DFT results

PBEsol+SOC gives Cl6CsRe (R-3m, rhombohedral) (at 1 GPa) a density of states within about 0.2 eV of the Fermi level of 0.569 states/eV per atom, a largest spin moment on one atom of 1.362 μB and a largest orbital moment on one atom, in size of 0.245 μB.

r²SCAN gives NiZrGeAs (P4/nmm) (at 8 GPa) a density of states within about 0.2 eV of the Fermi level of 0.552 states/eV per atom, a spin polarisation near the Fermi level of -59.34 % and a largest spin moment on one atom of 0.302 μB.